Simulation summary

Calculations on a Si atom (bonded to 4 N at 1.64 to 1.81 Å; 1.6 Å from the defect's centre; 4.3 Å into the amorphous Si3N4 from the interface at the N face (000-1) of Al0.25Ga0.75N) at an N dangling bond (backed by two Si) (charge -1; 3.5 Å into the amorphous Si3N4 from the interface at the N face (000-1) of Al0.25Ga0.75N) in a stack of Si<sub>3</sub>N<sub>4</sub> on polar-face Al<sub>0.25</sub>Ga<sub>0.75</sub>N with HSE (remark: one small model of the interface) yield an IAO atomic charge of silicon in the electronic ground state of 1.44 e.